Simulation summary

At the DFT (r2SCAN) level, Ca2SiB2O7 (No. 113) (remark: signs depend on the cell's orientation) shows a piezoelectric strain tensor component d14 of 2.0 pC/N and a piezoelectric strain tensor component d36 of 1.4 pC/N. At the DFT (r2SCAN) level, AgIO4 (I41/a) shows a high-frequency relative permittivity of 5.07, a lattice contribution to the permittivity ε_latt of 5.15, a refractive index (RI) of 2.25, a birefringence Δn of 0.013, a reflectance R (hν < E_g) of 0.148 and an electronic part of the polarisability (α_el) of 11.7 Å³ per formula unit. At the r²SCAN and HSE06 level, Ag3F4 (No. 122) shows a high-frequency relative permittivity of 4.59, a lattice contribution to the permittivity ε_latt of 8.40, a refractive index (RI) of 2.14, a birefringence Δn of 0.438, a reflectance R (hν < E_g) of 0.132 and an electronic part of the polarisability (α_el) of 12.3 Å³ per formula unit. At the DFT (r2SCAN) level, PrCu2Si2 (I4/mmm) shows a percentage change in lattice constant a for a volume change of 1% of 0.34 and a percent change in lattice parameter c per 1% change in volume of 0.32. At the HSE06+SOC level, mobile electrons in Ba8Bi4O17 (No. 1) shows a S (300 K, doping 1e+18 cm⁻³) of -494 μV K⁻¹, a S (300 K, doping 1e+19 cm⁻³) of -296 μV K⁻¹, a S (300 K, doping 1e+20 cm⁻³) of -118 μV K⁻¹ and a S (300 K, doping 1e+21 cm⁻³) of -13 μV K⁻¹. At the DFT (r2SCAN) level, gamma-Bi2WO6 (at 300 K) shows a κ_L of 2.0 W m⁻¹ K⁻¹, an isotopically pure lattice thermal conductivity of 2.0 W m⁻¹ K⁻¹, a lattice thermal conductivity at a crystallite size of 100 nm of 1.8 W m⁻¹ K⁻¹, a phonon thermal diffusivity D_ph of 0.84 mm²/s, an isochoric heat capacity per unit volume of 2.37 MJ/(m³ K) and a C_v-weighted anharmonic phonon linewidth as % of frequency of 3.9. At the r²SCAN+U level, Ca2V3O8 (No. 12) (at 600 K) shows a percentage ratio of third-order to harmonic forces under classical thermal sampling of 21, a percent 4-phonon contribution to τ⁻¹ of heat-carrying phonons of 9 and a Wigner coherence term as a percentage of total κ_L of 26. At the r²SCAN+rVV10 level, Cu2CdSiTe2Se2 (No. 42) shows a mean on-site force constant Φ_ii of Cu of 66 N/m, a mean on-site force constant Φ_ii of Cd of 78 N/m, a mean on-site force constant Φ_ii of Si of 195 N/m, a mean on-site force constant Φ_ii of Te of 143 N/m and a mean on-site force constant Φ_ii of Se of 131 N/m. According to r²SCAN+U, ilmenite-type CoTiO3 (at 600 K) has a 50% thermal conductivity accumulation frequency at 100 nm grain size of 99 cm⁻¹ and a 90% thermal conductivity accumulation frequency at 100 nm grain size of 281 cm⁻¹. At the DFT (r2SCAN) level, BaZnO2 (No. 62) shows a root mean square displacement (RMSD) of Ba along the crystallographic a axis at 298 K of 0.099 Å, a √⟨u_b²⟩ of Ba at 298 K of 0.082 Å, a Ba c-axis RMS displacement at 298 K of 0.096 Å, a root mean square displacement (RMSD) of Zn along the crystallographic a axis at 298 K of 0.098 Å, a √⟨u_b²⟩ of Zn at 298 K of 0.096 Å and a Zn c-axis RMS displacement at 298 K of 0.093 Å. At the HSE06+SOC level, hole carriers in SrMg2P2 (No. 164) shows a S (900 K, doping 1e+18 cm⁻³) of 711 μV K⁻¹, a S (900 K, doping 1e+19 cm⁻³) of 513 μV K⁻¹, a S (900 K, doping 1e+20 cm⁻³) of 318 μV K⁻¹ and a S (900 K, doping 1e+21 cm⁻³) of 141 μV K⁻¹. At the DFT (r2SCAN) level, Pd5Al3 (No. 55) (at 600 K) (remark: metallic, and in good metals electrons carry most of the heat; by r2SCAN, their part is 33 W/(m K) at 300 K; the lattice part leaves out scattering by electrons, so may be too high) shows a κ_L of 1.5 W m⁻¹ K⁻¹, an isotopically pure lattice thermal conductivity of 1.5 W m⁻¹ K⁻¹, a lattice thermal conductivity at a crystallite size of 100 nm of 1.4 W m⁻¹ K⁻¹, a phonon thermal diffusivity D_ph of 0.54 mm²/s, an isochoric heat capacity per unit volume of 2.85 MJ/(m³ K) and a C_v-weighted anharmonic phonon linewidth as % of frequency of 5.5.